{"compound": "NaCl-type ScBi", "system": "uniaxially strained by -0.5% along [111]", "method": "PBEsol", "volume [Å³/atom]": 26}
{"compound": "hafnium vanadium nitride HfVN2", "space_group": "P-6m2, No. 187", "method": "PBE", "lowest optical phonon at the zone centre (negative if imaginary) [cm⁻¹]": 140.4}